DFT results

Task: estimate the DFT-r2SCAN result for ScNbFe2SiP [P4/nmm, #129].
Answer: bulk elastic modulus 159 GPa

Task: estimate the DFT-r2SCAN result for NiPdSi [P4/nmm, #129].
Answer: bulk elastic modulus 200 GPa

Q: What does DFT-r2SCAN give for Ba9TiTa8O27 [P4/mmm]?
A: The bulk elastic modulus is 186 GPa.

Task: estimate the r2SCAN+U result for MoF3 [Cmcm, #63].
Answer: bulk elastic modulus 26 GPa